We ran HSE06 on SrPdGe2Si [I4mm] and found that its theoretical band gap Eg is 0.0 eV. We ran HSE06 on BaCu4P2 [R-3m] and found that its theoretical band gap Eg is 0.0 eV. When Hf3TiRu2 [P4/mmm] is calculated with r²SCAN, the theoretical band gap Eg is 0.0 eV. We ran HSE06 on Ti8O15 [P1] and found that its theoretical band gap Eg is 1.2 eV. When Ba6Pt2AuBr3 [C2/m] is calculated with HSE06, the theoretical band gap Eg is 0.0 eV. When V3SI3Br4 [Cm] is calculated with HSE06, the theoretical band gap Eg is 1.4 eV. We ran r²SCAN on Y4Zr3O12 [P-1] and found that its theoretical band gap Eg is 4.8 eV. We ran GW (G0W0 from r²SCAN) on SrP [P-62m] and found that its theoretical band gap Eg is 1.5 eV. When HgPdIr2O6 [Cmmm] is calculated with HSE06, the theoretical band gap Eg is 0.0 eV. When Fe2Ni8Si [C2/m] is calculated with HSE06, the theoretical band gap Eg is 0.0 eV. When Tl3U2NpTe6 [C2/m] is calculated with HSE06, the theoretical band gap Eg is 1.0 eV. When SiO2 (phase not stated) is measured, the band gap is 9.0 eV (300 K). When silicon(IV) oxide (SiO2) [I4/mcm] is calculated with HSE06, the theoretical band gap Eg is 7.3 eV. We ran HSE06 on YInTeO6 [P312] and found that its theoretical band gap Eg is 4.6 eV. In experiments on PbS (Fm-3m), the band gap is 0.41 eV (bulk). We ran HSE06 on PbS [P63/mmc] and found that its theoretical band gap Eg is 1.9 eV. When TlPbCo2Cl8 [R-3] is calculated with HSE06, the theoretical band gap Eg is 0.0 eV. When YSc3(BO3)4 [P-1] is calculated with r²SCAN, the theoretical band gap Eg is 4.8 eV.